Calculated properties

When Sr3Zr2O7 [Cmc2_1] is calculated with HSE06, the energy of formation is -3.31 eV/atom.
We ran r2SCAN+rVV10 on Zr2GeTe [P6_3/mmc] (NM calculation) and found that its energy of formation is -0.93 eV/atom.
When TlIn3Se4 [I422] is calculated with r²SCAN, the energy of formation is -0.62 eV/atom.
When Sr16FeCr7Sb8O48 [I4/m] is calculated with r2SCAN+U, the energy of formation is -2.60 eV/atom.
When LaCuOS [P4/nmm] is calculated with HSE06, the energy of formation is -2.22 eV/atom.
When Sr3V2O8 [R-3m] is calculated with r²SCAN, the energy of formation is -3.14 eV/atom.
We ran r²SCAN on LaIr5Si2 [Immm] and found that its energy of formation is -0.73 eV/atom.
We ran r²SCAN on Ag3SF [R3] and found that its energy of formation is -0.55 eV/atom.
We ran r2SCAN+rVV10 on ZnGaON [Pmn2_1] and found that its energy of formation is -1.19 eV/atom.
We ran r2SCAN+rVV10 on CrP2Se6 [R3] and found that its energy of formation is -0.28 eV/atom.
When La3Ga [Pm-3m] is calculated with PBEsol, the energy of formation is -0.29 eV/atom.
When perovskite CaMoO3 is calculated with HSE06, the energy of formation is -2.43 eV/atom. Experimentally, it has a formation enthalpy of -296 kcal/mol (298 K).
When MgAg3In3 [R3m] is calculated with r²SCAN, the energy of formation is -0.07 eV/atom.
We ran r2SCAN+rVV10 on HoFeI [R-3m] and found that its energy of formation is -0.69 eV/atom.
When Sr16SnV7O32 [P-1] is calculated with r2SCAN+U, the energy of formation is -2.97 eV/atom.
We ran r²SCAN on NiSc24Se24S23 [P1] and found that its energy of formation is -1.66 eV/atom.